DFT results

r2SCAN ΔSCF on r2SCAN+rVV10 geometries gives a surface Hf atom (bonded to 5 O and N, and to F of the adsorbate; 1.3 Å below the adsorbate-free surface's top heavy atom) beside reacted NF3 (split into F2N (on N) and F (on Hf)) on aminated (001) surface of monoclinic HfO2 with 3.8 bridging NH2 and 3.8 bridging OH groups per nm² (at a coverage of 0.95/nm²) (remark: its lab check passed, but had no case like this; the surface is metastable, as it has a lower form; its calibration, in a metal, may not carry over; other products may be lower; less sure for a transition metal in a compound) a core-level Hf 4f7/2 binding energy (from the vacuum level of the adsorbate-free surface, calibrated to one measured line) of 20.92 eV.